crystal; space group; theory; remark; result; lab value
Cs3RbLi3Te3; No. 129; r2SCAN+rVV10; -; "elongation of the Wulff polyhedron 1; flatness of the minimum-surface-energy crystal shape 3.14; largest {hkl} Wulff area fraction 62 %; ⟨γ⟩_Wulff 0.17 J/m^2; 5 nm particle formation energy -1.048 eV atom⁻¹; equilibrium morphology sphericity 0.73"; -
Cu2HgSnSe2S2; C2; r2SCAN+rVV10; -; "elongation of the Wulff polyhedron 1; flatness of the minimum-surface-energy crystal shape 1.18; largest {hkl} Wulff area fraction 21 %; ⟨γ⟩_Wulff 0.53 J/m^2; 5 nm particle formation energy -0.258 eV atom⁻¹; equilibrium morphology sphericity 0.95"; -
chalcopyrite CdSnAs2; I-42d; r2SCAN+rVV10; -; "elongation of the Wulff polyhedron 1.02; flatness of the minimum-surface-energy crystal shape 1; ⟨γ⟩_Wulff 0.71 J/m^2; 5 nm particle formation energy -0.026 eV atom⁻¹; equilibrium morphology sphericity 0.97"; -
Ge3I4Br2; No. 12; r2SCAN+D4; -; "elongation of the Wulff polyhedron 1.01; flatness of the minimum-surface-energy crystal shape 1.82; largest {hkl} Wulff area fraction 39 %; 5 nm particle formation energy -0.345 eV atom⁻¹"; -
CsTa2O5F; P41212; r2SCAN; with most of the surface rearranged; "elongation of the Wulff polyhedron 1.01; flatness of the minimum-surface-energy crystal shape 1; largest {hkl} Wulff area fraction 36 %; ⟨γ⟩_Wulff 0.93 J/m^2; 5 nm particle formation energy -3.037 eV atom⁻¹; equilibrium morphology sphericity 0.96"; -
Cs5Nb12O32; Cm; r2SCAN; with most of the surface rearranged; "elongation of the Wulff polyhedron 1.02; flatness of the minimum-surface-energy crystal shape 4.24; largest {hkl} Wulff area fraction 69 %; ⟨γ⟩_Wulff 0.30 J/m^2; 5 nm particle formation energy -2.757 eV atom⁻¹; equilibrium morphology sphericity 0.64"; -
CdBi2; No. 58; r2SCAN+rVV10; -; "elongation of the Wulff polyhedron 1.23; flatness of the minimum-surface-energy crystal shape 1.18; ⟨γ⟩_Wulff 0.46 J/m^2; 5 nm particle formation energy 0.189 eV atom⁻¹; equilibrium morphology sphericity 0.92"; -
Sc5O6; C2/m; r2SCAN; -; "elongation of the Wulff polyhedron 1.05; flatness of the minimum-surface-energy crystal shape 1; largest {hkl} Wulff area fraction 43 %; ⟨γ⟩_Wulff 1.24 J/m^2; 5 nm particle formation energy -3.308 eV atom⁻¹; equilibrium morphology sphericity 0.91"; -
ordered In0.5Ga0.5Bi; No. 122; r2SCAN+rVV10; -; "elongation of the Wulff polyhedron 1; flatness of the minimum-surface-energy crystal shape 1.02; largest {hkl} Wulff area fraction 47 %; ⟨γ⟩_Wulff 0.48 J/m^2; 5 nm particle formation energy 0.118 eV atom⁻¹; equilibrium morphology sphericity 0.95"; -
Bi2Sb2S3; No. 166; r2SCAN+rVV10; -; "elongation of the Wulff polyhedron 1; flatness of the minimum-surface-energy crystal shape 2.88; largest {hkl} Wulff area fraction 58 %; ⟨γ⟩_Wulff 0.34 J/m^2; 5 nm particle formation energy -0.193 eV atom⁻¹"; -
Zr3Si; P42/n; r2SCAN; -; "elongation of the Wulff polyhedron 1; flatness of the minimum-surface-energy crystal shape 1.03; largest {hkl} Wulff area fraction 24 %; ⟨γ⟩_Wulff 1.91 J/m^2; 5 nm particle formation energy -0.292 eV atom⁻¹; equilibrium morphology sphericity 0.97"; -
CaMg2Cd6; Immm; r2SCAN+rVV10; -; "elongation of the Wulff polyhedron 1; flatness of the minimum-surface-energy crystal shape 1.37; largest {hkl} Wulff area fraction 40 %; ⟨γ⟩_Wulff 0.85 J/m^2; 5 nm particle formation energy -0.007 eV atom⁻¹; equilibrium morphology sphericity 0.94"; -
CuNi9O10; P-1; r2SCAN+U; -; "elongation of the Wulff polyhedron 1.02; flatness of the minimum-surface-energy crystal shape 1.05; largest {hkl} Wulff area fraction 35 %; ⟨γ⟩_Wulff 1.05 J/m^2; 5 nm particle formation energy -1.080 eV atom⁻¹; equilibrium morphology sphericity 0.81"; -
wurtzite indium(III) nitride; No. 186; r2SCAN; -; "elongation of the Wulff polyhedron 1.23; flatness of the minimum-surface-energy crystal shape 1; largest {hkl} Wulff area fraction 37 %; ⟨γ⟩_Wulff 1.61 J/m^2; 5 nm particle formation energy 0.101 eV atom⁻¹; equilibrium morphology sphericity 0.93"; -
Cs2Nb3F9; No. 12; r2SCAN+rVV10; -; "elongation of the Wulff polyhedron 1.49; flatness of the minimum-surface-energy crystal shape 1.25; largest {hkl} Wulff area fraction 38 %; ⟨γ⟩_Wulff 0.22 J/m^2; 5 nm particle formation energy -3.018 eV atom⁻¹; equilibrium morphology sphericity 0.84"; -
La10Si8O3; P6/mmm; r2SCAN; -; "elongation of the Wulff polyhedron 1.21; flatness of the minimum-surface-energy crystal shape 1; largest {hkl} Wulff area fraction 48 %; ⟨γ⟩_Wulff 0.98 J/m^2; 5 nm particle formation energy -1.306 eV atom⁻¹; equilibrium morphology sphericity 0.95"; -
TiCl3F; No. 88; r2SCAN; with most of the surface rearranged; elongation of the Wulff polyhedron 1; -
RbOs(PO4)2; No. 12; r2SCAN; -; "elongation of the Wulff polyhedron 1.14; flatness of the minimum-surface-energy crystal shape 2.38; largest {hkl} Wulff area fraction 55 %; ⟨γ⟩_Wulff 0.53 J/m^2; 5 nm particle formation energy -1.935 eV atom⁻¹"; -
FeCoGa2; No. 123; r2SCAN; -; "elongation of the Wulff polyhedron 1.07; flatness of the minimum-surface-energy crystal shape 1; largest {hkl} Wulff area fraction 56 %; ⟨γ⟩_Wulff 1.27 J/m^2; 5 nm particle formation energy 0.067 eV atom⁻¹; equilibrium morphology sphericity 0.90"; -
HfZr3C2; P-3m1; r2SCAN; -; "elongation of the Wulff polyhedron 1; flatness of the minimum-surface-energy crystal shape 1.37; largest {hkl} Wulff area fraction 54 %; ⟨γ⟩_Wulff 1.76 J/m^2; 5 nm particle formation energy -0.443 eV atom⁻¹; equilibrium morphology sphericity 0.88"; -
Ag3CuRh2O6; C2/m; r2SCAN; -; "elongation of the Wulff polyhedron 1.26; flatness of the minimum-surface-energy crystal shape 1.01; ⟨γ⟩_Wulff 1.12 J/m^2; 5 nm particle formation energy -0.552 eV atom⁻¹; equilibrium morphology sphericity 0.89"; -
Cs3SeS4; No. 1; r2SCAN+rVV10; -; "elongation of the Wulff polyhedron 1.1; flatness of the minimum-surface-energy crystal shape 1.07; largest {hkl} Wulff area fraction 15 %; equilibrium morphology sphericity 0.94"; -
Ba5Ag6C32; No. 12; r2SCAN+rVV10; -; "elongation of the Wulff polyhedron 1.04; flatness of the minimum-surface-energy crystal shape 8.32; largest {hkl} Wulff area fraction 82 %; ⟨γ⟩_Wulff 0.57 J/m^2"; -
ThSb3N; No. 11; r2SCAN+rVV10; -; "elongation of the Wulff polyhedron 1.04; flatness of the minimum-surface-energy crystal shape 1.47; largest {hkl} Wulff area fraction 33 %; ⟨γ⟩_Wulff 0.63 J/m^2; 5 nm particle formation energy -0.727 eV atom⁻¹; equilibrium morphology sphericity 0.87"; -
BaTb2O4; No. 11; r2SCAN; -; "elongation of the Wulff polyhedron 1.06; flatness of the minimum-surface-energy crystal shape 1.75; largest {hkl} Wulff area fraction 44 %; ⟨γ⟩_Wulff 0.98 J/m^2; 5 nm particle formation energy -3.426 eV atom⁻¹"; -
palladium(IV) oxide; No. 58; r2SCAN+rVV10; -; "elongation of the Wulff polyhedron 1.33; flatness of the minimum-surface-energy crystal shape 1.02; largest {hkl} Wulff area fraction 42 %; ⟨γ⟩_Wulff 1.78 J/m^2; 5 nm particle formation energy -0.354 eV atom⁻¹; equilibrium morphology sphericity 0.91"; -
KEuF4; Pnma; r2SCAN; -; "elongation of the Wulff polyhedron 1.05; flatness of the minimum-surface-energy crystal shape 1.07; largest {hkl} Wulff area fraction 30 %; ⟨γ⟩_Wulff 0.52 J/m^2; 5 nm particle formation energy -3.639 eV atom⁻¹; equilibrium morphology sphericity 0.93"; -
Cu2HgSnTe2S2; No. 5; r2SCAN+rVV10; -; "elongation of the Wulff polyhedron 1.02; flatness of the minimum-surface-energy crystal shape 1.09; ⟨γ⟩_Wulff 0.47 J/m^2; 5 nm particle formation energy -0.162 eV atom⁻¹; equilibrium morphology sphericity 0.95"; -
4H-elemental silver; -; r2SCAN+rVV10; -; "elongation of the Wulff polyhedron 1; flatness of the minimum-surface-energy crystal shape 1; largest {hkl} Wulff area fraction 42 %; ⟨γ⟩_Wulff 1.25 J/m^2; 5 nm particle formation energy 0.170 eV atom⁻¹; equilibrium morphology sphericity 0.95"; Ag (Fm-3m): mean surface energy 1.12 J/m² (solid at melting point)
Rb2Co3Ni6In6Sn5; R3m; r2SCAN+rVV10; -; "elongation of the Wulff polyhedron 1; flatness of the minimum-surface-energy crystal shape 5.53; largest {hkl} Wulff area fraction 75 %; ⟨γ⟩_Wulff 0.38 J/m^2; 5 nm particle formation energy -0.060 eV atom⁻¹; equilibrium morphology sphericity 0.59"; -
thallium metaniobate; No. 99; r2SCAN+rVV10; with most of the surface rearranged; "elongation of the Wulff polyhedron 1; 5 nm particle formation energy -2.229 eV atom⁻¹"; -
ordered GaSb0.5P0.5; No. 122; r2SCAN+rVV10; -; "elongation of the Wulff polyhedron 1.04; flatness of the minimum-surface-energy crystal shape 1; largest {hkl} Wulff area fraction 54 %; ⟨γ⟩_Wulff 0.84 J/m^2; 5 nm particle formation energy -0.166 eV atom⁻¹; equilibrium morphology sphericity 0.94"; -